First-principles data

DFT-PBEsol predicts that neutral Yb on the In site in tetragonal InPd₂Yb₂ (space group P4/mbm) (40-atom cell, from the pure elements) has an E_f of 0.3 eV.
optB86b-vdW predicts that a neutral O vacancy in SrPtWO6 (space group P312) (27-atom cell) has a computed largest gap near EF of 1.842 eV and a computed occupied-unoccupied gap of 1.842 eV.
DFT-HSE06 predicts that a Ga atom occupying a W lattice site in sanmartinite (O₄WZn) (1 in 4) has a computed largest gap near EF of 1.760 eV, a computed occupied-unoccupied gap of 0.371 eV, a cell spin magnetic moment of 3 μ_B and a largest atomic spin magnetic moment of 0.755 μ_B.
r²SCAN+D3(BJ)-ATM gives a sheet of ZrSHBr (space group R3m) (2 layers) (remark: doubtful) an electron affinity of 6.1 eV.